1. InGaZnO₄ (amorphous, quench rate = 3 K/ps), O atom (bonded to 2 In, 1 Ga and 1 Zn; 2.84 Å from the defect) at an O vacancy (charge 0; the missing O was bonded to 3 In and 1 Zn; nearest metals Zn at 1.7 Å, In at 1.8 Å, In at 2.6 Å, In at 3.1 Å and In at 3.3 Å): r²SCAN (remark: such values missed their lab check; a learned potential made the glass) ¹⁷O C_Q -3.08 MHz, EFG asymmetry parameter η 0.62